DFT results

formula & space group & method & result \\
\hline
hexagonal BaGe₄N₇Y & P6₃mc, No. 186 & DFT (r2SCAN) & frequency of the highest polar LO mode 861 cm^-1 \\
trigonal MnO₉Sr₃Ti₂ & P-3m1, No. 164 & r2SCAN+U & magnetic moment per atom 0.00 μ_B/atom \\
orthorhombic AgCa₂S₄Sb & Fmm2, No. 42 & DFT (r2SCAN) & energy above the convex hull 13 meV atom⁻¹; E_coh 4.02 eV per atom; density 3.97 g/cm3; energy of formation including the spin-orbit interaction -1.345 eV per atom \\
BaAgTeF & P4/nmm & r2SCAN and r2SCAN+rVV10 & static dielectric constant 12.5 \\